- zinc-blende Si0.5Ge0.5, missing Si atom, an ordered alloy, charge -3, spin 1/2, about C2v symmetry, nucleus: Ge with 4 Si at 2.40 to 2.41 Å, 4.16 Å from the atom with the most spin, mean of 4 alike: PBEsol on HSE06 geometries (remark: the isotropic part lacks core polarization) isotropic hyperfine coupling A_iso of the ⁷³Ge nucleus -5.63 MHz, ⁷³Ge dipolar hyperfine constant T (A∥ = a_iso + 2T) -0.88 MHz